Calculated properties

## cyclic adsorbate cyclo[C(CC)CCHCCHCH] on a Ru(10-11) slab
optB88-vdW//rev-vdW-DF2 results
remark: the same calculation in rev-vdW-DF2 missed its lab check
energy of formation from CH4(g) and H2(g): 8.33 eV

## CH3C(C)N/Mo(321)
RPBE//rev-vdW-DF2 results
remark: the same calculation in rev-vdW-DF2 missed its lab check
ΔE_form with CH4, NH3 and H2 gases as the energy reference: 2.79 eV

## interstitial O in a-InGaZnO4 at a reduced density of 4.75 g/cm³, at a site where it rests at charge 0 as a peroxide ion, with O bonded to Ga at 1.94 Å, Zn at 2.21 Å, and O bonded to Ga at 2.05 Å, In at 2.21 Å, Fermi level at the conduction band minimum, against ½O2
DFT-HSE06 results
remark: a learned potential made the glass; not checked against measurements, and a related check on crystals missed; one site in one model
formation energy in charge state 0: 0.81 eV